Simulation summary

a collision-limit estimate on PBE0-D3(BJ) run on the gas-phase reaction Cu(hfac)(vtms) → Cu(hfac) + SiMe3(vinyl), hfac: hexafluoroacetylacetonato, vtms: vinyltrimethylsilane (remark: not checked against measurements) finished: upper bound on log10(k∞/s⁻¹) at 200 °C = -0.4, upper bound on log10(k∞/s⁻¹) at 300 °C = 3.1, upper bound on log10(k∞/s⁻¹) at 400 °C = 5.6
a collision-limit estimate on ωB97M-V//PBE0-D3(BJ) run on the gas-phase reaction Fe(C6H6)(chd) → Fe(chd) + C6H6, chd: 1,3-cyclohexadiene (remark: not checked against measurements; unsure, as CCSD(T) disagrees) finished: upper bound on log10(k∞/s⁻¹) at 200 °C = -2.5, upper bound on log10(k∞/s⁻¹) at 300 °C = 1.5, upper bound on log10(k∞/s⁻¹) at 400 °C = 4.3